Computed values

Calculations on HfO₂:Ba,W (3.12 and 3.12 cat%, respectively) in the monoclinic P21/c phase (stress-free, Hf₃₀BaWO₆₄ SQS supercell, one configuration) with r2SCAN+rVV10 yield an O effective coordination number of 3.3 and a mean bond distance of O to its bonded neighbours of 2.122 Å.
Calculations on La,Y-codoped polar orthorhombic (Pca2_1) HfO₂ with La on 3.12% and Y on 3.12% of the cation sites and compensating vacancies on 1.56% of the O sites (stress-free, Hf₃₀LaYO₆₃ SQS supercell, one configuration) with r2SCAN+rVV10 yield an O effective coordination number of 3.4 and a mean bond distance of O to its bonded neighbours of 2.134 Å.
Calculations on HfO₂:Sr,W (3.12 and 3.12 cat%, respectively) in the monoclinic P21/c phase (stress-free, Hf₃₀SrWO₆₄ SQS supercell, one configuration) with r2SCAN+rVV10 yield an O effective coordination number of 3.4 and a mean bond distance of O to its bonded neighbours of 2.122 Å.
Calculations on ZrO₂:(La,V) in the polar Pca2₁ phase, on 3.12% and 3.12% of cation sites respectively (stress-free, Zr₃₀LaVO₆₄ SQS supercell, one configuration) with r2SCAN+rVV10 yield an O effective coordination number of 3.2 and a mean bond distance of O to its bonded neighbours of 2.128 Å.
With r2SCAN+rVV10, we obtain for polar orthorhombic (Pca21) Hf0.5Zr0.5O2 with Al on 6.25% of the cation sites and F on 3.12% of the anion sites (stress-free, one quasi-random Hf15Zr15Al2O62F2 cell) an O effective coordination number of 3.3, a mean bond distance of O to its bonded neighbours of 2.115 Å, a F effective coordination number of 1.9 and a mean bond distance of F to its bonded neighbours of 2.087 Å.
With r2SCAN+rVV10, we obtain for tetragonal (P42/nmc) Hf0.75Zr0.25O2 with Ga on 12.5% of the cation sites and compensating vacancies on 3.12% of the O sites (stress-free, one quasi-random Hf21Zr7Ga4O62 cell) (remark: the tetragonal cell is distorted, and is tetragonal only on average) an O effective coordination number of 3.2 and a mean bond distance of O to its bonded neighbours of 2.102 Å.
With r2SCAN+rVV10, we obtain for polar orthorhombic (Pca21) Hf0.25Zr0.75O2 with Al on 6.25% of the cation sites and compensating vacancies on 1.56% of the O sites (stress-free, one quasi-random Zr23Hf7Al2O63 cell) an O effective coordination number of 3.3 and a mean bond distance of O to its bonded neighbours of 2.115 Å.
Calculations on m-Hf₀.₅Zr₀.₅O₂ (space group P21/c) with substitutional Y at 6.25% of cation sites and H at 3.12% of anion sites (stress-free, Hf₁₅Zr₁₅Y₂O₆₂H₂ SQS supercell, one configuration) with r2SCAN+rVV10 yield an O effective coordination number of 3.4, a mean bond distance of O to its bonded neighbours of 2.138 Å, a H effective coordination number of 2.9 and a mean bond distance of H to its bonded neighbours of 2.126 Å.
With r2SCAN+rVV10, we obtain for Zn₀.₆₇Mg₀.₃₃O in the flat-layer P6_3/mmc-type hexagonal structure (planarity imposed), 8.33% of cation sites occupied by Ca (stress-free, Zn₂₈Mg₁₆Ca₄O₄₈ SQS supercell, one configuration) an O effective coordination number of 4.6 and a mean bond distance of O to its bonded neighbours of 2.052 Å.
With r2SCAN+rVV10, we obtain for Ce-doped antipolar orthorhombic Pbca Hf₀.₅Zr₀.₅O₂ with 12.5% of the cation sites occupied by Ce (on a (111) polar-phase template at -2% epitaxial strain, in its own energetically favored orientation, one Hf₁₄Zr₁₄Ce₄O₆₄ quasirandom configuration) an O effective coordination number of 3.4 and a mean bond distance of O to its bonded neighbours of 2.143 Å.
With r2SCAN+rVV10, we obtain for monoclinic P21/c Hf₀.₂₅Zr₀.₇₅O₂ doped with 3.12% Si on the cation sites (stress-free, Zr₂₄Hf₇SiO₆₄ SQS supercell, one configuration) an O effective coordination number of 3.3 and a mean bond distance of O to its bonded neighbours of 2.107 Å.
With r2SCAN+rVV10, we obtain for HfO₂:(Sr,Nb) in the polar Pca2₁ phase, on 3.12% and 6.25% of cation sites respectively (stress-free, Hf₂₉Nb₂SrO₆₄ SQS supercell, one configuration) an O effective coordination number of 3.3 and a mean bond distance of O to its bonded neighbours of 2.125 Å.